crystal, space group, system, functional, remark, result, experimental value
CuRuO4, Cmmm, -, r²SCAN, with most of the surface rearranged, mean specific surface energy of the Wulff polyhedron 0.68 J m-2; area fraction of the dominant facet family in the Wulff shape 66.9 %; flatness of the Wulff polyhedron 1.27; particle elongation (Gibbs–Wulff construction) 1.09; sphericity (Wulff construction) 0.88; nanoparticle formation energy (size 5 nm) -0.800 eV per atom, -
Sc5N4, C2/m, -, r²SCAN, -, mean specific surface energy of the Wulff polyhedron 1.37 J m-2; area fraction of the dominant facet family in the Wulff shape 67 %; flatness of the Wulff polyhedron 1.008; particle elongation (Gibbs–Wulff construction) 1.03; sphericity (Wulff construction) 0.81; nanoparticle formation energy (size 5 nm) -1.792 eV per atom, -
C54 TiSi2, Fddd, -, r²SCAN, -, mean specific surface energy of the Wulff polyhedron 1.754 J m-2; area fraction of the dominant facet family in the Wulff shape 57 %; flatness of the Wulff polyhedron 1.16; particle elongation (Gibbs–Wulff construction) 1.08; sphericity (Wulff construction) 0.94; nanoparticle formation energy (size 5 nm) -0.330 eV per atom, -
Y3InO, Pm-3m, face: (1 0 0), r²SCAN, -, mean specific surface energy of the Wulff polyhedron 1.07 J m-2; area fraction of the dominant facet family in the Wulff shape 37 %; flatness of the Wulff polyhedron 1; particle elongation (Gibbs–Wulff construction) 1; sphericity (Wulff construction) 0.95; nanoparticle formation energy (size 5 nm) -1.390 eV per atom, -
MgIr6Si4, P-6m2, -, r²SCAN, -, mean specific surface energy of the Wulff polyhedron 2.08 J m-2; area fraction of the dominant facet family in the Wulff shape 51 %; flatness of the Wulff polyhedron 1.136; particle elongation (Gibbs–Wulff construction) 1; sphericity (Wulff construction) 0.96; nanoparticle formation energy (size 5 nm) -0.453 eV per atom, -
ZrMnIr, Cmcm, -, r²SCAN, -, mean specific surface energy of the Wulff polyhedron 2.147 J m-2; area fraction of the dominant facet family in the Wulff shape 22 %; flatness of the Wulff polyhedron 1; particle elongation (Gibbs–Wulff construction) 1.04; sphericity (Wulff construction) 0.97; nanoparticle formation energy (size 5 nm) -0.420 eV per atom, -
CdGa2SnAs4, I-4, -, r2SCAN+rVV10, -, mean specific surface energy of the Wulff polyhedron 0.781 J m-2; area fraction of the dominant facet family in the Wulff shape 52 %; flatness of the Wulff polyhedron 1.01; particle elongation (Gibbs–Wulff construction) 1; sphericity (Wulff construction) 0.95; nanoparticle formation energy (size 5 nm) -0.138 eV per atom, -
La3InO6, Ia-3, -, r2SCAN+rVV10, -, mean specific surface energy of the Wulff polyhedron 0.823 J m-2; flatness of the Wulff polyhedron 1; particle elongation (Gibbs–Wulff construction) 1; nanoparticle formation energy (size 5 nm) -3.055 eV per atom, -
B1 ZrC, -, -, r²SCAN, -, mean specific surface energy of the Wulff polyhedron 1.713 J m-2; area fraction of the dominant facet family in the Wulff shape 100 %; flatness of the Wulff polyhedron 1; particle elongation (Gibbs–Wulff construction) 1; sphericity (Wulff construction) 0.81; nanoparticle formation energy (size 5 nm) -0.794 eV per atom, mean surface energy 0.9 J/m²
BaLaSn, I4/mmm, -, r²SCAN, -, mean specific surface energy of the Wulff polyhedron 0.50 J m-2; area fraction of the dominant facet family in the Wulff shape 42 %; flatness of the Wulff polyhedron 1.73; particle elongation (Gibbs–Wulff construction) 1; sphericity (Wulff construction) 0.88; nanoparticle formation energy (size 5 nm) -0.551 eV per atom, -
Y3Ni4As4, Immm, -, r²SCAN, -, mean specific surface energy of the Wulff polyhedron 0.933 J m-2; area fraction of the dominant facet family in the Wulff shape 53 %; flatness of the Wulff polyhedron 1.13; particle elongation (Gibbs–Wulff construction) 1.25; sphericity (Wulff construction) 0.88; nanoparticle formation energy (size 5 nm) -0.851 eV per atom, -
ZrGe2O6, Pbcn, -, r²SCAN, -, mean specific surface energy of the Wulff polyhedron 1.32 J m-2; area fraction of the dominant facet family in the Wulff shape 63 %; flatness of the Wulff polyhedron 1.053; particle elongation (Gibbs–Wulff construction) 1.02; sphericity (Wulff construction) 0.93; nanoparticle formation energy (size 5 nm) -2.333 eV per atom, -
La2Rh4P3, P-62m, -, r²SCAN, -, mean specific surface energy of the Wulff polyhedron 1.08 J m-2; area fraction of the dominant facet family in the Wulff shape 41 %; flatness of the Wulff polyhedron 1; particle elongation (Gibbs–Wulff construction) 1.17; sphericity (Wulff construction) 0.95; nanoparticle formation energy (size 5 nm) -1.020 eV per atom, -
CaZrPd2, Fm-3m, -, r²SCAN, -, mean specific surface energy of the Wulff polyhedron 0.901 J m-2; area fraction of the dominant facet family in the Wulff shape 99 %; flatness of the Wulff polyhedron 1; particle elongation (Gibbs–Wulff construction) 1; sphericity (Wulff construction) 0.91; nanoparticle formation energy (size 5 nm) -0.411 eV per atom, -
Zr6C2N, P-3m1, -, r²SCAN, -, mean specific surface energy of the Wulff polyhedron 1.888 J m-2; flatness of the Wulff polyhedron 1.05; particle elongation (Gibbs–Wulff construction) 1; nanoparticle formation energy (size 5 nm) -0.662 eV per atom, -
ZnGeTeO6, P42nm, -, r²SCAN, -, mean specific surface energy of the Wulff polyhedron 1.21 J m-2; flatness of the Wulff polyhedron 1, -
Ti6SnBi, Amm2, -, r²SCAN, -, mean specific surface energy of the Wulff polyhedron 1.349 J m-2; flatness of the Wulff polyhedron 1; particle elongation (Gibbs–Wulff construction) 1.18; sphericity (Wulff construction) 0.92; nanoparticle formation energy (size 5 nm) -0.040 eV per atom, -